DFT results

## monoclinic ordered Cd0.8Hg0.2O in C2/m, monoclinic
r2SCAN results
density of states within about 0.4 eV of the Fermi energy: 0.310 states/eV per atom